Simulation summary

Experimentally, unstrained PbSnS2 (Pnma) has an optical gap of 1.05 eV. rhombohedral PbSnS$_{2}$ (R-3m) (+1% biaxial strain parallel to (11-20)) was studied in PBEsol0 (remark: doubtful: the step to a band edge, which was taken from another method's bands, may not hold here), where its calculated electronic band gap equals 0.00 eV.
hexagonal Fe$_{7}$Sn$_{4}$ (P-6m2) was studied in DFT-PBEsol, where its magnetization M equals 1.39 μ_B/atom.